At the r2SCAN level, a neutral Rh vacancy (next to 8 Rh and 4 V) in VRh6Ga (P4/mmm) (32-atom cell) shows a density of states within about 0.4 eV of the Fermi level of 0.862 states/eV per atom.

At the HSE06 level, AgAlAu (Fmm2) shows a density of states within about 0.4 eV of the Fermi level of 0.206 states/eV per atom.

According to r2SCAN, Co5Ru4 (I4/mmm) has a density of states within about 0.4 eV of the Fermi level of 1.130 states/eV per atom, a spin polarisation near the Fermi level of -21.15 % and a largest spin moment on one atom of 1.889 μB.

According to PBEsol, a neutral Pt interstitial (Pt(i)) in Au2Ba6PtZn (R3) (supercell of 30 atoms) has a density of states within about 0.4 eV of the Fermi level of 0.719 states/eV per atom.

According to OFR2, a Sn substitutional on Pd (SnPd) in In3Pd2 (P-3m1) (8.33% Sn-doped) has a density of states within about 0.4 eV of the Fermi level of 0.261 states/eV per atom.

According to r2SCAN, a neutral Ni-on-Au antisite defect (NiAu) in Au4Mg2Ni (I4/mmm) (supercell of 28 atoms) has a density of states within about 0.4 eV of the Fermi level of 0.342 states/eV per atom.

At the PBEsol level, MgRh4Zn2Ge (P4/mmm) shows a density of states within about 0.4 eV of the Fermi level of 0.334 states/eV per atom.

According to PBEsol, an Au substitutional on Cu (AuCu) in BCaCuNi3 (P6/mmm) (1 in every 6 substituted) has a density of states within about 0.4 eV of the Fermi level of 0.377 states/eV per atom.

At the r2SCAN level, a neutral C interstitial (C(i)) in CCeCr2Si2 (P4/mmm) (supercell of 24 atoms) (remark: doubtful: the cells may be in different spin or electronic states, so their differences needn't come from the stated change) shows a density of states within about 0.4 eV of the Fermi level of 0.802 states/eV per atom.

At the PBEsol level, Al4MoNbPt2 (Pmm2) shows a density of states within about 0.4 eV of the Fermi level of 0.676 states/eV per atom.

At the HISS level, a neutral Cu monovacancy (VCu) (site 4 of 4) in Cu8ScSn3 (P3m1) (supercell of 36 atoms) shows a density of states within about 0.4 eV of the Fermi level of 0.273 states/eV per atom.

At the PBEsol level, a Sr substitutional on La (SrLa) (next to 2 S, 1 Sn and 3 Te) in La6SSn2Te3 (P-1) (1 in every 18 substituted) shows a density of states within about 0.4 eV of the Fermi level of 0.417 states/eV per atom.

At the vdW-DF-cx level, Ir2TaTi (P4/mmm) shows a density of states within about 0.4 eV of the Fermi level of 0.614 states/eV per atom.

According to LDA, Ag8GaMg8Zn15 (I-4m2) has a density of states within about 0.4 eV of the Fermi level of 0.279 states/eV per atom.

At the r2SCAN level, a neutral Ag-on-Ga antisite defect (AgGa) (site 1 of 3) in Ag2Ga7Sr3 (C2/m) (supercell of 36 atoms) shows a density of states within about 0.4 eV of the Fermi level of 0.380 states/eV per atom.

At the r2SCAN+rVV10 level, a neutral Na vacancy (VNa) in Na (Im-3m) (supercell of 32 atoms) (remark: doubtful) shows a density of states within about 0.4 eV of the Fermi level of 0.524 states/eV per atom.